Computed values

Sr2CoNbO6 in Fm-3m, (100) surface, no spin by r2SCAN+U -> γ_surf 1.39 J m⁻²
B2 ScAl in Pm-3m, (100) surface by r2SCAN+rVV10 -> γ_surf 1.76 J m⁻²
samarium lutetium oxide SmLuO3 in Pnma, (121) surface plane by DFT-r2SCAN -> γ_surf 1.32 J m⁻²
Al9As8N in P1 by DFT-HSE06 -> calculated VBM–CBM gap 1.66 eV
intermetallic NbMnPd6 in P4/mmm by DFT-r2SCAN -> calculated VBM–CBM gap 0.00 eV
Ag2CdGeS4 in I-4 by r2SCAN+rVV10 -> mean atomic volume 22.7 A^3/atom
orthorhombic BiTaO4, (010) surface plane by DFT-r2SCAN -> E_vac − E_VBM (semilocal DFT) 5.24 eV, semilocal EA 1.70 eV
ordered In0.25Al0.75P in P-43m by DFT-r2SCAN -> K_0 84 GPa
cadmium beryllium telluride Cd4BeTe5 in P3m1 by r2SCAN+rVV10 -> elastic shear modulus 14 GPa, tensile modulus 39 GPa
iron rhodium arsenide FeRhAs4 in P2/m by DFT-r2SCAN -> enthalpy of formation -0.33 eV atom⁻¹
Ta6CN2 in P-31m, Si_i by DFT-r2SCAN (remark: with one N atom pushed out of its site) -> V(host + one Si atom) − V(host) 17.0 Å^3
Ga4SnSb2Te in I-42m by r2SCAN+rVV10 -> ρ 5.51 g/cm^3, ΔE vs. competing phases 21 meV atom⁻¹, cohesive energy 3.15 eV atom⁻¹
YSbS3 in P2_1/c by HSE06 with spin-orbit coupling -> calculated VBM–CBM gap 1.87 eV
calcium boride CaB4 in P4/mbm, (001) surface plane by DFT (LDA) -> γ_surf 2.48 J m⁻²
zirconium oxide Zr2O in Pbcn, (021) surface plane by DFT-r2SCAN -> γ_surf 1.87 J m⁻²
Sc3Pt2In3 in P-62m by DFT-r2SCAN -> enthalpy of formation -0.96 eV atom⁻¹
ScGeSe in P4/nmm, (001) surface plane by DFT-r2SCAN (remark: on (001), O next to Sc, H to Se) -> H2O dissociation barrier relative to the adsorbed molecule at the r2SCAN level 1.41 eV, H2O dissociation barrier starting from the gas-phase molecule at the r2SCAN level 0.87 eV, r²SCAN co-adsorption energy of adjacent H2O fragments 0.71 eV, r2SCAN transition-state energy for H2O dissociation 0.871 eV
LuBi2O4Cl in P4/mmm by DFT-r2SCAN -> net magnetic moment μ 0.00 μB per atom
Mn2Ga2Ge in C2/m by DFT-r2SCAN -> mean E_vac for a set of vacancies 0.69 eV
calcium telluride CaTe3 in P-42_1m by DFT-HSE06 -> calculated minimum direct band gap 1.31 eV, calculated SOC-corrected band gap 1.06 eV
radium iridium oxide Ra3Ir2O9 in R-3c, neutral V_O, O-rich conditions by DFT-r2SCAN -> defect formation energy 2.78 eV
CaB2C6 in Cmmm by r2SCAN+rVV10 -> ρ 2.17 g/cm^3, ΔE vs. competing phases 33 meV atom⁻¹, cohesive energy 7.00 eV atom⁻¹, density of states at the Fermi level 0.00 per eV per atom
Pd3Pb2S2 in R-3m by DFT-r2SCAN -> K_0 67 GPa
BiInO4 in Cmmm by QSGW -> calculated VBM–CBM gap 1.88 eV